First-principles data

When orthorhombic WSnO4 (Pnna, no. 52) (temperature: 900, bands: hse06, carriers: electrons, doping: 19) is calculated with phonons at Γ and the response to a field (r2SCAN), the effective POP energy is 54 meV.
We ran r2SCAN+rVV10 on the (10-10) surface of Te4S (P3221) and found that its surface energy γ is 0.2 J/m^2.
When tetragonal Fe4Mn5Sb2Se5 (I4/mmm, no. 139) is calculated with r2SCAN, the bulk modulus B is 73 GPa.
When tetragonal Pt2LaB2C (I4/mmm, no. 139) is calculated with r2SCAN, the crystal density is 11.53 g/cm3, the decomposition energy (negative if stable) is 20 meV/atom, the cohesive energy is 6.60 eV atom⁻¹ and the total density of states (TDOS) at E_F is 0.34 per eV per atom.
When the (0001) face of hexagonal CdNbZr2B4 (P-6m2, no. 187) is calculated with r2SCAN, the surface energy γ is 1.4 J/m^2.
We ran r2SCAN on the (100) surface of Hf3TiNi2Pd2Ge4 (Cmm2) (no spin) and found that its surface energy γ is 2.3 J/m^2.
When NiPtO3 (R3c) is calculated with HSE06, the net magnetic moment μ is 0.0 Bohr magnetons per atom.
When orthorhombic InZnLiAsP (Pmm2, no. 25) is calculated with r2SCAN, the r2SCAN high-frequency relative permittivity is 10.55.
We ran r2SCAN's bands fitted to HSE06's (with spin-orbit coupling) on orthorhombic HgAsP (C2221, no. 20) (temperature: 600, bands: hse06, carriers: holes, doping: 19) and found that its E_g of the adopted band structure in HSE06 with spin-orbit interaction is 0.93 eV.
We ran phonons alone in PBEsol, at 300 K on Mg6Rh3Sn (P4/mmm) and found that its electron MFP at 300 K is 14.9 nm.
We ran PBEsol on triclinic AlGa3La2N6 (P1, no. 1) and found that its net magnetic moment μ is 0.0 Bohr magnetons per atom.
When cubic Cr3Ni2Rb2O12 (P213, no. 198) is calculated with r2SCAN+U, the crystal density is 3.86 g/cm3 and the decomposition energy (negative if stable) is -13 meV/atom.